{"compound": "orthorhombic rhodium silicide (RhSi)", "space_group": "Pnma", "system": "V_Si–I complex, I adjacent to 6 Rh and 4 Si", "method": "RPBE on rescaled r2SCAN geometries", "remark": "not checked against measurements; the lowest interstitial has a host atom off its site, which may take a high barrier to reach; the small cell strains the interstitial, raising its energy", "binding energy of interstitial I to the vacancy (positive if they attract, without zero-point energy) [eV]": 4.89, "binding energy of interstitial I to the vacancy (positive if they attract, with zero-point energy from r2SCAN) [eV]": 4.89}
{"compound": "PtAl2", "space_group": "Fm-3m", "system": "I trapped at a vacancy of Al, I next to 4 Pt and 6 Al", "method": "RPBE on rescaled r2SCAN geometries", "remark": "not checked against measurements; the lowest interstitial has a host atom off its site, which may take a high barrier to reach; in the undisturbed crystal it would dissolve less, bind to vacancies much more strongly and perhaps move faster", "binding energy of interstitial I to the vacancy (positive if they attract, without zero-point energy) [eV]": 1.43, "binding energy of interstitial I to the vacancy (positive if they attract, with zero-point energy from r2SCAN) [eV]": 1.43}
{"compound": "orthorhombic titanium silicide (TiSi2)", "space_group": "Cmcm", "system": "V_Si–I complex, most stable Si vacancy site, I with 4 Ti and 8 Si neighbors", "method": "PBEsol on rescaled r2SCAN geometries", "remark": "not checked against measurements; the lowest interstitial has a host atom off its site, which may take a high barrier to reach; the small cell strains the interstitial, raising its energy; includes the vacancy's move to another kind of site", "binding energy of interstitial I to the vacancy (positive if they attract, without zero-point energy) [eV]": 5.58, "binding energy of interstitial I to the vacancy (positive if they attract, with zero-point energy from r2SCAN) [eV]": 5.58}